Computed values

trigonal Sn4Mg2CN [P-3m1] | PET-OMAD-S (machine-learned potential) | lowest optical-branch frequency at the BZ center (negative for an imaginary mode): -133.5 1/cm
Y3Pd2Sn7 [R-3m] | MACE-MPA-0 (machine-learned potential) | lowest optical-branch frequency at the BZ center (negative for an imaginary mode): -61.45 1/cm
cubic NiKCl3 [Pm-3m] | GGA-PBEsol (remark: not the ground state; doubtful) | lowest optical-branch frequency at the BZ center (negative for an imaginary mode): 90.45 1/cm
rhombohedral AlFe3N4 [R3m] | MACE-MPA-0 (machine-learned potential) | lowest optical-branch frequency at the BZ center (negative for an imaginary mode): 74.65 1/cm
hexagonal ReO3 [P6/mmm], constrained to the WO3 lattice | r2SCAN meta-GGA | lowest optical-branch frequency at the BZ center (negative for an imaginary mode): 68.54 1/cm
trigonal CrNb3C2N2 [P3m1] | PET-OMat-S (machine-learned potential) | lowest optical-branch frequency at the BZ center (negative for an imaginary mode): 84.23 1/cm
Ni2Cu3Pt3Al2 [Pm] | MACE-MPA-0 (machine-learned potential) | lowest optical-branch frequency at the BZ center (negative for an imaginary mode): 58.21 1/cm
cubic TiMgF6 [Fm-3m] | MACE-MPA-0 (machine-learned potential) | lowest optical-branch frequency at the BZ center (negative for an imaginary mode): 12.39 1/cm
tetragonal tungsten bronze Nb5LaK2O15 [P4/mbm], -1.2% biaxial strain parallel to (001) | r2SCAN meta-GGA | lowest optical-branch frequency at the BZ center (negative for an imaginary mode): -232.1 1/cm | direction-averaged optical dielectric constant: 5.413 | polarization-averaged long-wavelength refractive index: 2.327 | extraordinary minus ordinary refractive index: 0.061
monoclinic C3H3IN2O3 [P21/m] | r²SCAN+D3(BJ) | lowest optical-branch frequency at the BZ center (negative for an imaginary mode): 34.26 1/cm
Ba2Si3O8 [P21], -0.75% biaxial strain in the (001) plane | r²SCAN+D3(BJ)-ATM | lowest optical-branch frequency at the BZ center (negative for an imaginary mode): 56.75 1/cm
hexagonal ZnNaP [P-6m2] | optB88-vdW | lowest optical-branch frequency at the BZ center (negative for an imaginary mode): 106.0 1/cm